Computed values

Within optB88-vdW, a neutral hafnium self-interstitial in Hf₄ZrTi₃S₁₆ (P-3m1) (24 atoms per supercell) is found to have a calculated gap between filled and empty levels of 0.000 eV.
Sulfur incorporated on the selenium sublattice in cubic Na₃SbSe₄ (1 of 16 replaced) was studied in PBE0@PBE, where its calculated gap between filled and empty levels equals 2.562 eV.
Antimony incorporated on the selenium sublattice in WMoSe₂Te₂ (P-6m2) (25% Sb doping) was studied in HSE (remark: doubtful: the moment doesn't fit the electron count, so bands are partly filled on this k-mesh), where its calculated gap between filled and empty levels equals 0.000 eV, its net spin moment of the cell equals 0.513 μB and its largest spin moment on one atom equals 0.352 μB.
In substituting for Mg in CsMgF3 (Pm-3m) (25% In) was studied in revPBE+D3(BJ), where its calculated gap between filled and empty levels equals 0.123 eV.
Tin incorporated on the phosphorus sublattice in NbP (I4₁md) (1 of 18 replaced) was studied in GGA-PBEsol, where its calculated gap between filled and empty levels equals 0.000 eV.
Within DFT-LDA, antimony incorporated on the germanium sublattice in GeS (R3m) (25% Sb doping) is found to have a calculated gap between filled and empty levels of 0.000 eV.
Fluorine incorporated on the oxygen sublattice in Li₂CuO₂ (Immm) (25% F doping) was studied in PBE0, where its calculated gap between filled and empty levels equals 1.089 eV, its net spin moment of the cell equals 1 μB and its largest spin moment on one atom equals 0.355 μB.
A neutral germanium self-interstitial in Sc₂Ge₂Te₅ (P-3m1) (36 atoms per supercell) was studied in DFT-LDA, where its calculated gap between filled and empty levels equals 0.000 eV.
Within WC, the neutral germanium vacancy (site 6 of 6) in ordered Sn₀.₂₅Si₀.₂₅Ge₀.₅ (Pm) (24 atoms per supercell) is found to have a calculated gap between filled and empty levels of 0.000 eV.
Within PBE+D3, CuInSTe (I2₁2₁2₁) is found to have a calculated gap between filled and empty levels of 0.034 eV.
A neutral copper interstitial in MgCo₂S₄ (Fd-3m) (28 atoms per supercell) was studied in DFT-LDA (remark: doubtful: the moment doesn't fit the electron count, so bands are partly filled on this k-mesh), where its calculated gap between filled and empty levels equals 0.000 eV.
A neutral nitrogen self-interstitial in Ti₅SiN₈ (I-4) (28 atoms per supercell) was studied in GGA-PBE, where its calculated gap between filled and empty levels equals 0.108 eV.
Within r²SCAN, phosphorus incorporated on the silicon sublattice (site 4 of 4) in ordered Si₀.₅Ge₀.₅ (P3m1) (1 of 16 replaced) (remark: doubtful: the moment doesn't fit the electron count, so bands are partly filled on this k-mesh) is found to have a calculated gap between filled and empty levels of 0.000 eV.
Within GGA-PBEsol, nitrogen incorporated on the oxygen sublattice (site 3 of 3) in Ta₂O₅ (Pmmn) (5% N doping) is found to have a calculated gap between filled and empty levels of 0.842 eV.
Within GGA-PBE, a neutral Te-on-Se antisite in a sheet of Zr2S2SeTe (36-atom cell) is found to have a calculated gap between filled and empty levels of 0.031 eV.
Within GGA-PBEsol, silicon incorporated on the indium sublattice (site 3 of 3) in In₆AsSb₅ (P-4m2) (1 of 12 replaced) is found to have a calculated gap between filled and empty levels of 0.000 eV.
Mg substituting for In (next to 4 As) in In2Ga4As5Sb (Cm) (25% Mg) was studied in GGA-PBEsol, where its calculated gap between filled and empty levels equals 0.000 eV.
Within GGA-PBEsol, half-Heusler YAuSn (F-43m) is found to have a calculated gap between filled and empty levels of 0.054 eV.
CuPt-ordered In₀.₅Ga₀.₅As (R3m) was studied in r²SCAN, where its calculated gap between filled and empty levels equals 0.106 eV.
Within r²SCAN, Al substituting for Zn in ZnGeN2 (P3m1) (11.1% Al) is found to have a calculated gap between filled and empty levels of 0.000 eV.
Sr₆GaN₅ (P6₃/mcm) was studied in HSE, where its calculated gap between filled and empty levels equals 1.194 eV.
Pb₂SnSe₃ (P-3m1) was studied in GGA-PBE, where its calculated gap between filled and empty levels equals 0.116 eV.
I substituting for Te in Hg3ZnTe4 (P-43m) (1 in 16) was studied in GGA-PBEsol, where its calculated gap between filled and empty levels equals 0.000 eV.
The neutral germanium vacancy (6-fold site) in ordered Sn₀.₅Ge₂.₅N₄ (F-43m) (28 atoms per supercell) was studied in LAK, where its calculated gap between filled and empty levels equals 0.000 eV.
In substituting for Si in HfSiC2 (R3m) (14.3% In) was studied in PBE0, where its calculated gap between filled and empty levels equals 0.000 eV.
A neutral arsenic self-interstitial in Ga₂Al₂P₃As (Pm) (32 atoms per supercell) was studied in PBEsol+D3(BJ), where its calculated gap between filled and empty levels equals 0.000 eV.
Within GGA-PBE, Pb substituting for Al in Cu2InAlO4 (P-3m1) (1 in 4) is found to have a calculated gap between filled and empty levels of 0.000 eV.
The neutral carbon vacancy in Ba₂Li₂CS (P-6m2) (24 atoms per supercell) was studied in r²SCAN (remark: doubtful: the moment doesn't fit the electron count, so bands are partly filled on this k-mesh), where its calculated gap between filled and empty levels equals 0.000 eV.
Beryllium incorporated on the aluminum sublattice (site 4 of 5) in Ga₃Al₅As₄Sb₄ (P3m1) (6.67% Be doping) was studied in PBEsol+D3(BJ), where its calculated gap between filled and empty levels equals 0.000 eV.
Within GGA-PBEsol, carbon incorporated on the nitrogen sublattice (site 3 of 4) in Y₆ScAlN₈ (C2/m) (12.5% C doping) is found to have a calculated gap between filled and empty levels of 0.000 eV.
Ti3Al (P63/mmc) was studied in DFT-LDA, where its calculated gap between filled and empty levels equals 0.000 eV.
Within GGA-PBE, bismuth incorporated on the lead sublattice in rock salt PbSe (Fm-3m) (12.5% Bi doping) is found to have a calculated gap between filled and empty levels of 0.000 eV.